Calculated properties

1. Li6Cd5SnSb4 (lithium cadmium tin antimonide) in P1, no. 1, (10-2) surface: r²SCAN+rVV10 γ_surf 0.59 J m-2